Compound, Case, Functional, Remark, Average reaction energy from zero to this coverage [eV]
"initially bare GaN(10-10), after adsorbing 6.1 Cl per nm²", "reaction HCl(g) → Cl(surface) + 1/2 H2(g), 0.99 nm² cell", RPBE//r2SCAN+rVV10, "not checked against measurements; a rebuilt layer, which a real surface needn't reach", -0.28
Si(110) with top-site H termination (one H per top Si atom) and 0.8 I per nm² substituted for H, "reaction H(surface) + 1/2 I2(g) → I(surface) + 1/2 H2(g), surface unit cell of 1.25 nm²", r2SCAN+rVV10, this method missed its lab check on metals, -0.93